Formula; Space group; Functional; Electrons per atom (filled shells, Ti 3d); Band centre from the Fermi level (filled shells, Ti 3d) [eV]; Electrons per atom (filled shells, Pd 4d); Band centre from the Fermi level (filled shells, Pd 4d) [eV]; Electrons per atom (filled shells, Si 3p); Band centre from the Fermi level (filled shells, Si 3p) [eV]
PdTiSi; P21/m, No. 11; DFT-r2SCAN; 2.9; -1.98; 9.2; -4.43; 3.1; -3.68